First-principles data

| crystal | symmetry | case | theory | remark | result |
|---|---|---|---|---|---|
| NaLaAl4Si4 | C2/m, no. 12 | - | Meep, on r2SCAN | - | polarization extinction ratio (PER) of the wire grid at 365 nm 39.9 dB; wire-grid transmission for the passed polarisation at 365 nm 63 % |
| NaMoO2 | R-3m, no. 166 | temperature: 300 | Boltzmann equation in r2SCAN+U | without scattering by spins | orientation-averaged phonon thermal conductivity at T = 300 K from r²SCAN+U Boltzmann transport calculations 19.59 W/m·K; lowest directional κL at 300 K (r²SCAN+U) 7.41 W/m·K; κ_lat anisotropy (most conductive over least conductive direction) at T = 300 K calculated with r2SCAN+U 3.5 |
| Be7GeN6 | C222 | - | r²SCAN | - | K0 221 GPa |
| DyCu2BS4 (10-10) surface | P3_121, no. 152 | - | r²SCAN | - | surface energy γ 0.53 J m⁻² |
| Pt3Ga2 | R-3, no. 148 | - | PBEsol | - | ΔHf -0.58 eV atom⁻¹ |
| Tl2MgTe2 | P-3m1, no. 164 | - | r2SCAN+rVV10 | - | volume per atom 31.8 Å³ per atom |
| SrSmFeO4 (100) surface | Aem2, no. 39 | - | r2SCAN+U | 4f levels left out | E_vac − E_VBM 5.31 eV |
| CaHgSi | F-43m, no. 216 | - | r²SCAN | - | magnetization M 0.00 μB per atom |
| CuCd2AlTe4 | I-4 | bands: hse06, direction: fastest, kelvin: 300, field: 100, length: 50 | ensemble Monte Carlo (on r2SCAN's valleys corrected by HSE06) | - | peak drift velocity vp of electrons 1.40 10⁷ cm/s; field strength at which the electron drift velocity rises to 90% of its maximum 10 kV/cm; threshold field Eth for peak electron velocity 14 kV/cm; drop in electron drift velocity from its peak to its value at twice the peak field 20 %; electron drift velocity vd at E = 100 kV/cm 0.61 10⁷ cm/s; average electron energy at 100 kV/cm 0.756 eV |
| Cs2HgSiTe4 | C2/c | - | HSE06 | - | calculated energy band gap 1.65 eV |
| ZrRuTe | F-43m | gap: HSE06, wavelength: 365, period: 100, width: 30, height: 150 | Meep, on r2SCAN with the gap of HSE06 | - | polarization extinction ratio (PER) of the wire grid at 365 nm 52.0 dB; wire-grid transmission for the passed polarisation at 365 nm 53 % |
| Lu3Au3Sb4 | I-43d | temperature: 300, bands: hse06, doping: 19 | Boltzmann transport at a constant relaxation time (r2SCAN's bands fitted to HSE06's, with spin-orbit coupling) | - | p-type Seebeck coefficient S (10¹⁹ cm⁻³, 300 K, CRTA) 408 μV/K; conductivity mass of holes (p = 10¹⁹ cm⁻³, T = 300 K) 0.91 mₑ; Fermi surface complexity factor at a hole concentration of 10¹⁹ cm⁻³ and 300 K 4.3; power factor S²σ at optimal hole doping at 300 K for a relaxation time of 10 fs 15.2 μW/(cm K²); peak thermoelectric power factor (PF) for holes along the most favourable axis at 300 K with a constant relaxation time of 10 fs 15.2 μW/(cm K²); best-to-worst-axis S²σ ratio at 300 K, at the hole concentration that maximizes the best-axis S²σ 1.0 |
| La4NdRu4As2P2O6 | I4/mmm | spin-orbit: if heavy | phonons alone in r2SCAN, at 300 K | - | phonon contribution to the electrical resistivity at 300 K at the r2SCAN level, with any spin-orbit coupling (SOC) correction included 32.90 μΩ-cm; electron MFP at 300 K (r²SCAN, incl. SOC correction if any) 10.2 nm |
| zinc-blende SnC | - | - | r²SCAN | - | calculated Kane energy parameter of the lowest vertical band-to-band transition 10.97 eV |
| In2SiTe | I-42d, no. 122 | - | r2SCAN+rVV10 | - | ρ 5.08 g/cm^3; decomposition energy (negative if stable) 81 meV per atom; crystal binding energy relative to isolated atoms 3.29 eV atom⁻¹ |
| Li2BaGa2O2N2 | P4_2/m, no. 84 | - | HSE06 | - | calculated energy band gap 3.75 eV |